{"compound": "gas-phase reaction SnMe3Br → SnMe3 + Br", "method": "a collision-limit estimate on PBE0-D3(BJ)", "remark": "not checked against measurements", "log10 of the upper limit to the high-pressure-limit rate constant (s⁻¹) at 200 °C": -22.8, "log10 of the upper limit to the high-pressure-limit rate constant (s⁻¹) at 300 °C": -15.9, "log10 of the upper limit to the high-pressure-limit rate constant (s⁻¹) at 400 °C": -11.1}
{"compound": "nitrogen interstitial impurity at the Σ3 (112)[1-10] symmetric tilt grain boundary of CsCl-type NiAl", "system": "one segregated atom for every 0.80 nm² of boundary", "method": "RPBE", "remark": "not checked against measurements", "energy of the solute at its most stable segregation site minus that at an interstitial site in bulk NiAl [eV]": -0.62}
{"compound": "isolated system of one neutral potassium atom and one neutral thallium atom", "system": "state: lowest found, energy reference: free atoms", "method": "scalar-relativistic CCSD(T)", "remark": "not checked against measurements", "potential energy of interaction with the atoms 0.9 Å apart [eV]": 275.2}
{"compound": "gas-phase dissociation RhCp(PF3) → Rh(PF3) + Cp", "method": "PBE0-D3(BJ)//ωB97X-D3(BJ)", "remark": "not checked against measurements; a ground state's spin is unsure", "BDE at 0 K [eV]": 2.84}